First-principles data

| compound | space group | case | theory | remark | result |
|---|---|---|---|---|---|
| HgSe<sub>2</sub>Zn | P-4m2 | substitutional Ag on the Zn site, substituted fraction x = 1/8 | r2SCAN | - | ΔE<sub>sub</sub> 1.89 eV |
| Zr3O | R-3c | (10-10) surface, 8.1 Å film | SevenNet-0 (machine-learned potential) | - | surface energy γ 1.56 J m-2 |
| AsU | Fm-3m | substitutional Zn on the As site, substituted fraction x = 1/16 | PBEsol | - | ΔE<sub>sub</sub> 3.58 eV |
| Ba<sub>4</sub>ClSbTe<sub>2</sub> | I4/mmm | - | N12 | - | hole eff. mass (directional harmonic avg.) 0.384 m₀ |
| Mo<sub>5</sub>Se<sub>9</sub>Te | Cm | - | MACE-MPA-0+D3(BJ) (machine-learned potential) | - | volume 20.7 Å³ per atom |
| F<sub>6</sub>FeLa | Fm-3m | (001) surface, t<sub>film</sub> = 8.5 Å | r2SCAN | - | ionization potential 7.99 eV |
| Al<sub>2</sub>PSb | Pmn2<sub>1</sub> | - | PBEsol+D3(BJ) | - | ΔH<sub>f</sub> -0.22 eV/atom |
| In<sub>3</sub>O<sub>8</sub>P<sub>2</sub> | I-43d | - | PBEsol | - | ΔH<sub>f</sub> -1.93 eV/atom |
| Rb<sub>2</sub>Se<sub>4</sub>Sn<sub>2</sub>Sr | C2/m | - | PET-OMat-S (machine-learned potential) | - | bulk modulus B 18 GPa |
| SnPtO4 | Cmmm | (100) surface, 6.5 Å film | HSE06 | doubtful: it includes the strain energy of another functional's geometry | surface energy γ 1.44 J m-2 |
| AgMnTiS4 | Imma | neutral S-on-Ag antisite, 28-atom cell, from the pure elements | HSE06 | doubtful: it includes the strain energy of another functional's geometry | E<sub>form</sub> 1.67 eV |
| β-CuAlCl4 | - | tellurium dopant on a chlorine site (TeCl) (site 1 of 4), on 1 of 16 sublattice sites | PBEsol | - | net spin magnetization integrated over the cell 1.001 μB; highest spin moment of any atom 0.347 μB |
| Rb<sub>2</sub>S<sub>4</sub>ScY | P-3m1 | (11-20) surface, t<sub>film</sub> = 9.8 Å | PET-OMat-S (machine-learned potential) | - | surface energy γ 0.48 J m-2 |
| ScInAl2N4 | C2/m | (010) surface, 4.6 Å film | HSE06 | doubtful: the run may have ended in a false, metastable or unconverged electronic or spin state | calculated band gap 0.00 eV |
| W2Cr2CN3 | P-6m2 | Si substituting for C, 1 in 4 | optB86b-vdW | doubtful: it includes the strain energy of another functional's geometry | ΔE<sub>sub</sub> 1.38 eV |
| GeLa<sub>4</sub>Si<sub>3</sub>Zn<sub>4</sub> | C2 | - | PBEsol | - | density 6.203 g cm⁻³; mean NN distance 2.673 Å; lattice parameter a 6.000 Å; cell length b 14.49 Å; lattice constant c 5.999 Å; lattice parameter β (conventional cell) 90.23 degrees |